compound & symmetry & case & functional & volume [Å³/atom] \\
\hline
BaMgAsH & P4/nmm & - & SCAN+rVV10 & 22.8 \\
Rb$_{2}$LaReN$_{4}$ & I-4 & - & PBEsol & 21.0 \\
Al$_{2}$Se$_{5}$ & C2/m & at a pressure of 3 GPa & PET-MAD-S 1.6+D3(BJ) (machine-learned potential) & 22.6 \\
Sn4CGe3 & P3m1 & - & GFN1-xTB (tight binding) & 24.0 \\
ZrCo$_{7}$ & Fm-3m & - & OFR2 & 11.6 \\
ordered Rb$_{2.5}$Li$_{0.5}$Sb$_{0.5}$As$_{0.5}$ & R3m & - & HSE06 & 39.7 \\
LiScPdNi & F-43m & - & r²SCAN-L & 14.8 \\
K$_{2}$AgAuSe$_{2}$ & C2/m & - & r²SCAN & 29.4 \\
Sc$_{9}$Al$_{3}$O$_{2}$ & P-3m1 & uniaxial strain ε = -1.2% along [11-20] & PBEsol & 17.7 \\
NbRu$_{5}$CoAl$_{5}$ & I-4m2 & at a pressure of 12 GPa & HSE06 & 12.7 \\
TaNb2W5 & Cmcm & - & PBEsol & 16.3 \\
ordered Hf$_{0.5}$Ti$_{0.5}$As$_{0.5}$P$_{0.5}$ & P6$_{3}$mc & - & r²SCAN & 17.5 \\